{"formula": "InGaZnO₄ (amorphous, quench rate = 3 K/ps)", "case": "O atom (bonded to 1 In and 1 Ga; 3.94 Å from the defect) at interstitial H (charge -1; as a hydroxyl; nearest metals Zn at 2.5 Å, Ga at 2.7 Å, Ga at 2.8 Å, Zn at 2.8 Å and In at 2.9 Å)", "xc": "r2SCAN", "remark": "such values missed their lab check; a learned potential made the glass; metals trap two of the electrons, and in HSE06 such forms are almost never as stable as charge +1; the sign means little, as η is near 1", "C_Q(¹⁷O) [MHz]": 5.10, "electric field gradient asymmetry parameter": 0.96}